Simulation summary

Crystal; Symmetry; Method; Remark; Magnetic moment per atom [Bohr magnetons per atom]
HgAl2Te4; I-42m; HSEsol; -; 0.00
lithium nickel vanadium oxide (LiNi₂VO₄); P-1; r2SCAN+U; -; 0.00
CsTlSn2Po6; P1; DFT-r2SCAN; -; 0.00
Zn2As2O7; C2/m; r2SCAN+rVV10; -; 0.00
Th2Au; I4/mcm; DFT-r2SCAN; -; 0.00
Li5PO; Cmc21; r2SCAN+rVV10; -; 0.00
Fe₂OF₄; P2/m; r2SCAN+U; -; 0.00
La2Ru2I; P63/mmc; r2SCAN+rVV10; the magnetic order is undecided; 0.26
potassium difluorophosphate (KPO₂F₂); P2₁/m; DFT-PBE; -; 0.00
cesium silver bismuth oxide (CsAgBi₂O₄); C2/m; DFT-r2SCAN; -; 0.00
TlHoTe2; R-3m; DFT-PBE; 4f moments left out; 0.00
Au-Be-Al compound AuBeAl; F-43m; DFT-r2SCAN; -; 0.00
magnesium manganese gallium nitride (MgMn₂GaN); P4/mmm; DFT-r2SCAN; -; 0.00
cesium cadmium chloride (Cs₃CdCl₅); I4/mcm; DFT-PBE; -; 0.00
cesium zinc tin chloride (CsZn₃Sn₃Cl₁₃); P6₃; DFT-r2SCAN; -; 0.00
Co3TeCl4; I212121; r2SCAN+U; -; 0.00
cesium palladium iodide (Cs₂PdI₆); I4/mmm; r2SCAN+rVV10; -; 0.00
magnesium cadmium sulfide (MgCdS₂); I-42d; HSEsol; -; 0.00
lanthanum palladium boride (LaPd₃B₂); P6/mmm; DFT-r2SCAN; the magnetic order is undecided; 0.06
KAg(CN)₂; P-31m; DFT-r2SCAN; -; 0.00
lithium cyanide (LiCN); P6₃mc; DFT-r2SCAN; -; 0.00
sodium actinium sulfide (NaAcS₂); P6₃/mmc; HSEsol; -; 0.00
La3NSe3; Pnma; DFT-r2SCAN; -; 0.00
Li-Mg-Sn compound LiMg₂Sn; Fm-3m; DFT-r2SCAN; -; 0.00